* Ge(111) covered by 1 ML H (one per top Ge atom), etch step (*Ge)3GeCl + HF(g) → (*Ge)2GeClF + *GeH (HF breaking the Ge-Ge back bond), surface area of 1.25 nm² per cell: r2SCAN+rVV10 r(Ge-F) at the TS, bond formed 1.99 Å, r(Ge-H) at the TS, bond formed 1.75 Å, r(F-H) at the TS, bond broken 1.17 Å, r‡(Ge-Ge), bond cleaved in the reaction 3.09 Å, lower bound on the imaginary-mode wavenumber of the transition state 725 cm^-1
* hydroxylated (-111) face of monoclinic-phase HfO2 with singly coordinated OH at 2.3 nm⁻² and bridging OH at 2.3 nm⁻², band of the Al-O stretch of OH bonded to Al and Hf (mixed with the bend of OH bonded to Al and Hf; one mode per cell) at the reacting site after the step O-H* + AlMe3 → O-AlMe2* + CH4, in-plane cell area of 1.3 nm²: r2SCAN+rVV10 (remark: such values missed their lab check in r2SCAN+rVV10; the product may have lower forms) harmonic wavenumber 601 cm^-1
* β-phase Si3N4 (10-10) surface functionalized with NH2 at 4.5 groups/nm² and NH at 4.5 groups/nm², etch step (*N)3Si(OH) + H2O(g) + H2O(g) → (*N)2Si(OH)2 + *NH + H2O(g) (H2O breaking the Si-N back bond, with a second H2O as the proton's relay), simulation cell of 1.32 nm²: HSE06-D3(BJ)//r2SCAN+rVV10 lowest unoccupied energy level of the slab relative to vacuum after the reaction step and removal of any gaseous product -0.86 eV
* LaSi2 (#141), anti-site disordering, LRO parameter 0.74, ordered = 1, random = 0: GGA-PBEsol (remark: from only two cells; the lattice partly rebuilt itself on relaxing; a cell changed shape, which a film might not allow; not fully relaxed) shortest La–La distance 2.99 Å, d_min(La–Si) 2.71 Å, shortest Si–Si distance 2.27 Å
* m-Hf0.5Zr0.5O2 (001) slab in vacuum (P21/c, 6 cation layers), Hf/Zr alternating planes, 2×1 cell, bare surfaces, 2 Sm_Hf and 1 V_O per 53 Å² cell, dopants in the surface cation layer of the face whose vacuum level was lower before doping: LDA on r2SCAN+rVV10 geometries (remark: not checked against measurements) Sm substitution energy, bixbyite-structure Sm2O3 consumed and monoclinic HfO2 produced -0.549 eV per Sm, vacuum-level shift on doping at the face where the level was initially higher minus that at the face where it was initially lower 1.38 eV
* β-CSi, carbon-nitrogen pair (C_{Si}–N_{C}), 3C polytype, charge 0, spin 1/2, about C3v symmetry, nucleus: C with 4 Si at 1.87 to 1.89 Å, 3.55 Å from the atom with the most spin, mean of 3 alike: HSE smallest-magnitude principal value of the ¹³C hyperfine tensor 8.72 MHz, middle principal component of the carbon-13 HFC tensor (ordered by magnitude) 8.78 MHz, ¹³C hyperfine principal value Azz (largest in magnitude) 9.41 MHz, core-polarization contribution to the ¹³C isotropic hyperfine coupling constant 0.38 MHz
* indium gallium oxide (amorphous, 2 In per 1 Ga), O atom (bonded to 3 In; to 4 In without the defect; 2.51 Å from the defect) at an O vacancy holding one H (charge -1; as H on metal; the missing O was bonded to 2 In and 1 Ga; nearest metals Ga at 1.8 Å, In at 2.0 Å, In at 2.4 Å, In at 3.4 Å and In at 3.5 Å): HSE06 on r2SCAN geometries (remark: such values missed their lab check; a learned potential made the glass; it may ionize in a larger cell; metals trap two of the electrons, and in HSE06 such forms are almost never as stable as charge +1; includes a lasting rearrangement of the glass) ¹⁷O quadrupole coupling constant (C_Q) 5.46 MHz
* otherwise adsorbate-free Si(001)-(2×1), reaction CH3* → CH2* + H* (decomposition of an adsorbed fragment; the group's H moves to a surface Si atom that is bonded to its site, and its C atom bonds to a surface Si atom that is bonded to its site) at neighbouring atoms of two dimers in one row (Si-CH3 and Si-H), in-plane supercell area of 2.36 nm²: RPBE//r2SCAN+rVV10 (remark: r2SCAN+rVV10 missed its lab check on barriers; a state with two lone dangling bonds may have a lower, spin-polarized form) activation energy 1.82 eV, activation barrier for the reverse reaction 1.41 eV
* tetragonal (P4mm) PbZr0.5Ti0.5O3(001) sandwiched between short-circuited Ni(001) electrodes, 16 cation planes thick, ending in (Zr,Ti)O2 below and PbO above, ordered alloy, fcc Ni strained to fit the film, single domain, polarized away from the top interface, planes counted from the interface that the polarization points away from: r2SCAN+rVV10 (remark: not checked against measurements; an interface reacted) mean cation Bader charge q_Bader in cation plane 1 1.23 e, mean cation Bader charge q_Bader in cation plane 2 2.44 e, mean cation Bader charge q_Bader in cation plane 3 1.39 e, mean cation Bader charge q_Bader in cation plane 4 2.46 e, mean cation Bader charge q_Bader in cation plane 5 1.40 e, mean cation Bader charge q_Bader in cation plane 6 2.46 e
* amorphous In-Ga-Zn oxide (In:Ga:Zn = 1:2:1), O atom (neighbours Ga at 1.81 Å (which has 4 O), In at 2.07 Å (4 O), In at 2.42 Å (6 O); 2.03 Å from the defect) at an O vacancy (charge +2; the missing O was bonded to 1 In and 2 Ga; nearest metals Ga at 2.0 Å, In at 2.4 Å, Ga at 3.0 Å, Ga at 3.1 Å and Ga at 3.2 Å), 1 eV broadening, energy scale calibrated to ZnO's measured peak: r2SCAN with half a core hole (remark: not checked against measurements; a learned potential made the glass) peak absorption cross section at the oxygen K edge (1st peak out of 4) 1.05 Mb, peak absorption cross section at the oxygen K edge (2nd peak out of 4) 0.83 Mb, σ_abs at the 3rd of 4 O K-edge peaks 0.87 Mb, peak absorption cross section σ_peak at the oxygen K edge (4th peak out of 4) 0.54 Mb
* A-La2O3, silicon-hydrogen pair (Si_{La}–H_{i}), defect charge 0, Cs point symmetry: r²SCAN H–La separation averaged over 3 neighbours of the defect's hydrogen atom (70-site supercell, single-k-point sampling) 2.492 Å, Si–O separation averaged over 4 neighbours of the defect's silicon atom (70-site supercell, single-k-point sampling) 1.652 Å, net integrated spin magnetization 0 μB
* gas-phase dissociative ionization e⁻ + P(iPr)3 → P(iPr)2 + iPr⁺ + 2 e⁻: ωB97M-V//ωB97X-D3(BJ) (remark: not checked against measurements) 0 K thermochemical limit for the reaction 10.05 eV
* Ge(110) surface with H termination, neutral Se atom on Ge's site, A = 1.36 nm² per surface cell: r2SCAN+rVV10 (remark: this method missed its lab check; the dopant has lost some of that site's bonds) segregation energy, 6th atomic layer → first (top) atomic layer (negative = favourable) -0.76 eV, segregation energy from the sixth atomic layer to the top atomic layer, with that site's H released to the gas as ½ H2 (negative if favourable) -1.24 eV
* 3R-MoS2, lithium interstitial defect (Li_{i}): HSE (remark: a lower state may be missing; this method missed its lab check) max. stable charge state q 1 e, lowest stable defect charge state 0.00 e
* pristine (10-10) surface of wurtzite ZnO, ordered monolayer of the thiol C11H24OS (R-SH → RS* + H*, R = 11-hydroxyundecyl, H* on a surface anion), 2.98 molecules per square nanometre, with 1 in the computational cell: rev-vdW-DF2 (remark: this kind of calculation missed its lab check) film thickness from the topmost atom of the uncoated substrate to the topmost atom of the monolayer, ignoring hydrogen 9.5 Å
* a-InGaZnO (In:Ga:Zn = 1:4:1), Ga atom (neighbours O at 1.84, 1.86 and 1.95 Å; H at 1.56 Å; nearest metal Zn at 2.81 Å; 1.56 Å from the defect) at an O vacancy holding two H (charge 0; as two H on metals; the missing O was bonded to 1 In, 1 Ga and 1 Zn; nearest metals Ga at 1.7 Å, Zn at 2.1 Å, In at 2.3 Å, Ga at 3.3 Å and Ga at 3.7 Å): r²SCAN (remark: not checked against measurements; a learned potential made the glass; with the core hole its sign may differ) Ga 1s BE shift (initial state only) vs. mean Ga BE of the defect-free film 0.30 eV, initial-state Ga 1s core-level binding energy shift relative to the same atom in the defect-free structure 0.24 eV